DFT results

## TiSb2 (space group P4/nmm)
TPSS results
ΔH$_f$: -0.29 eV atom⁻¹

## Sr2Sc2O2S3 (space group C2/m)
DFT-r2SCAN results
average distance from the Sc site to the atoms in its nearest-neighbour shell: 1.878 Å

## NaBaHgAs (space group F-43m, cubic)
DFT-PBEsol results
VRH Poisson's ratio: 0.369
polycrystalline P-wave velocity: 2.693 km s⁻¹
transverse acoustic velocity v$_T$ in polycrystalline form: 1.229 km s⁻¹
θ$_D$ from the mean sound velocity: 135.4 K

## LaLuO$_3$ (space group R-3, rhombohedral)
DFT-r2SCAN results
lowest Γ-point phonon frequency excluding acoustic modes (imaginary reported as negative): 110.9 cm⁻¹
average high-frequency dielectric constant: 4.139
static refractive index n(0) averaged over directions: 2.034
linear birefringence (e-ray index minus o-ray index): -0.044